## Al1 B1 Ga2 N8 Zn6 in P1, No. 1
DFT (LDA) results
remark: doubtful: it includes the strain energy of another functional's geometry
alloy formation enthalpy from the Cc parent compounds Zn3GaAlN4 and Zn3GaBN4: -1.408 meV per atom